DFT results

RhCo2TaH (P4/mmm) was studied in r2SCAN meta-GGA, where its volume equals 11 Å³/atom. TlAuS2 (P21/c) was studied in r2SCAN+rVV10, where its mass density equals 7.91 g/cm³ and its cohesive energy (E_coh) equals 3.30 eV per atom.